Computed values

Formula; Symmetry; System; Method; Remark; Result
InAs; F-43m; interstitial Cu at the coherent twin boundary on (111), a rotation twin, charge +1; PBEsol on r2SCAN geometries; not checked against measurements; segregation energy (on the lowest site in the fault, negative if bound, from the side of the polar fault on which the guest's energy is lower) -0.018 eV
Pt; Fm-3m; Os on Pt's site at the top of the slip by 1/6[11-2] on (111); PBEsol on r2SCAN geometries; not checked against measurements; "segregation energy (on the site nearest the fault plane, negative if bound) 0.015 eV; segregation energy (on the lowest site near the fault, negative if bound) -0.038 eV"
Ge; Fd-3m; Cr in an interstitial site at the coherent twin boundary with (111) twin plane, charge state +1; r2SCAN (VASP); not checked against measurements; segregation energy (on the lowest site in the fault, negative if bound) -0.071 eV
ZrN; Fm-3m; Ni_Zr at the (111) CTB with a cation twin plane; RPBE on r2SCAN geometries; "not checked against measurements; the reference site may not be converged; a lower structure may be missing"; "segregation energy (on the site nearest the fault plane, negative if bound) 0.361 eV; segregation energy (on the lowest site near the fault, negative if bound) 0.134 eV"
Hf; P6_3/mmc; Pd substituting for Hf at the I2 intrinsic stacking fault on (0001); PBEsol on r2SCAN geometries; not checked against measurements; "segregation energy (on the site nearest the fault plane, negative if bound) -0.138 eV; segregation energy (on the lowest site near the fault, negative if bound) -0.203 eV"
Al-terminated NiAl(100) with one Al atom in the surface plane replaced by Ta; -; -; BEEF-vdW on rescaled rev-vdW-DF2 geometries; the same calculation in rev-vdW-DF2 missed its lab check on pure metals; segregation energy (from the like site 5.7 Å deep, negative if this site is favored) 0.04 eV
ZnS; F-43m; Be substituting for Zn at an intrinsic stacking fault (ISF) on (111), charge state 0; HSE06 on r2SCAN geometries; not checked against measurements; "segregation energy (on the site nearest the fault plane, negative if bound) 0.017 eV; segregation energy (on the lowest site near the fault, negative if bound) -0.002 eV"
Ru; Fm-3m; Cr replacing Ru at the coherent twin interface with (111) twin plane; PBEsol on r2SCAN geometries; "not checked against measurements; the reference site may not be converged; this method finds another magnetic state"; "segregation energy (on the site nearest the fault plane, negative if bound) -0.213 eV; segregation energy (on the site near the fault that is lowest in r2SCAN, but not in this method, negative if bound) -0.008 eV"
IrAl; Pm-3m; substitutional Cr on the Al sublattice at an anti-phase boundary on (110), R = 1/2[1-11], after in-plane sliding away from the ideal structure; RPBE on r2SCAN geometries; not checked against measurements; "segregation energy (on the site nearest the fault plane, negative if bound) 0.122 eV; segregation energy (on the lowest site near the fault, negative if bound) -0.065 eV"
Re; P63/mmc; Mg on Re's site at the I2 stacking fault on (0001); RPBE on r2SCAN geometries; not checked against measurements; segregation energy (on the site nearest the fault plane, negative if bound) -0.199 eV
HfN; Fm-3m; Hf vacancy at the cation-centered (111) coherent twin boundary; PBEsol on r2SCAN geometries; "not checked against measurements; the reference site may not be converged"; "segregation energy (on the site nearest the fault plane, negative if bound) 0.956 eV; segregation energy (on the lowest site near the fault, negative if bound) 0.216 eV"
Au; Fm-3m; W on Au's site at the coherent twin boundary on (111); RPBE on r2SCAN geometries; not checked against measurements; "segregation energy (on the site nearest the fault plane, negative if bound) 0.076 eV; segregation energy (on the lowest site near the fault, negative if bound) 0.035 eV"
Os; P6_3/mmc; Ta substituting for Os at the I2 intrinsic stacking fault on (0001); r²SCAN; not checked against measurements; segregation energy (on the site nearest the fault plane, negative if bound) -0.318 eV
substitutional In at the Si site 2.6 Å below the Si/Ti-terminated Ti5Si3(0001) surface; -; -; RPBE on rescaled rev-vdW-DF2 geometries; "the same calculation in rev-vdW-DF2 missed its lab check on pure metals; reference state: run without spin, though it may be magnetic"; segregation energy (from the like site 5.1 Å deep, negative if this site is favored) -0.07 eV
Si; P6_3/mmc; O-on-Si substitutional defect at the (0001)-plane I3 (T2) SF, charge state 0; HSE06 on r2SCAN geometries (VASP); not checked against measurements; "segregation energy (on the site nearest the fault plane, negative if bound) 0.020 eV; segregation energy (on the lowest site near the fault, negative if bound) 0.000 eV"
BAs; F-43m; As on B's site at the coherent twin boundary on (111), a rotation twin, charge 0; HSE06 on r2SCAN geometries (VASP); not checked against measurements; "segregation energy (on the site nearest the fault plane, negative if bound) 0.076 eV; segregation energy (on the lowest site near the fault, negative if bound) -0.255 eV"